Computed values

SevenNet-l3i5 (machine-learned potential) predicts that VCo3Si4 (R3) has a lowest optical phonon at the zone centre (negative if imaginary) of 158.0 cm⁻¹.
PBEsol gives YNbN2S (P-6m2, no. 187) (under uniaxial strain of -0.5% in the [0001] direction) (remark: without LO-TO splitting) a top optical phonon of 806 cm⁻¹.